First-principles data

TaCu3Po4 (space group P-42m); DFT-r2SCAN; E_form -0.01 eV per atom
Th2Ni2InBi (space group R3m); DFT-r2SCAN; E_form -0.60 eV per atom
zirconium tin oxide Zr2SnO2 (space group I4/mmm); DFT-r2SCAN; E_form -2.35 eV per atom
Li4B3C9 (space group Amm2); DFT-r2SCAN; E_form -0.23 eV per atom
CaCrTi(PO4)3 (space group R3c); r2SCAN+U; E_form -2.83 eV per atom
magnesium indium boride Mg2InB2 (space group P-6m2); DFT-r2SCAN; E_form -0.14 eV per atom
AgIn5 intermetallic (space group P4/mmm); DFT-r2SCAN; E_form 0.00 eV per atom
Rb2Zn2As2Br (space group I4/mmm); DFT-r2SCAN; E_form -0.87 eV per atom